| Crystal | Symmetry | System | Theory | Remark | Initial-state O 1s binding-energy shift from the perfect crystal (one atom 2.0 Å from the defect's centre) [eV] | Initial-state O 1s binding-energy shift from the perfect crystal (one atom 2.1 Å from the defect's centre) [eV] | Initial-state O 1s binding-energy shift from the perfect crystal (one atom 2.2 Å from the defect's centre) [eV] | Initial-state O 1s binding-energy shift from the perfect crystal (one atom 2.4 Å from the defect's centre) [eV] | Initial-state O 1s binding-energy shift from the perfect crystal (one atom 2.9 Å from the defect's centre) [eV] | Initial-state O 1s binding-energy shift from the perfect crystal (one atom 3.0 Å from the defect's centre) [eV] |
|---|---|---|---|---|---|---|---|---|---|---|
| monoclinic HfO2 | P21/c | F on O's site next to Ti on Hf's site, charge +1, on the O site with 3 Hf at 2.04 to 2.14 Å | r2SCAN meta-GGA | such values missed their lab check | 0.37 | 0.68 | 0.29 | 0.07 | 0.53 | 0.33 |